First-principles data

GeSb2Te4(0001) (R-3m) grown on Xe(111) (Fm-3m) was studied in r2SCAN+rVV10 with HSE06 band edges, where its VBO (GeSb2Te4 relative to Xe) equals 3.37 eV. Ag(001) on Li2SiO3(100) (lithium metasilicate structure) was studied in r2SCAN+rVV10 (remark: this method failed a lab check: a work of adhesion's change between two substrates), where its work of separation equals 0.46 J m⁻², its work of adhesion W_ad (at most 2γ_metal) equals 0.46 J m⁻² and its equilibrium contact angle equals 130 deg.